Calculated properties

[CHGNet 0.3.0 (machine-learned potential)] tetragonal barium iron niobate in No. 123, (001) biaxial strain, ε = +3%: energy relative to the unstrained cell = 18.92 meV/atom, mean in-plane stress, positive in tension = 6.923 GPa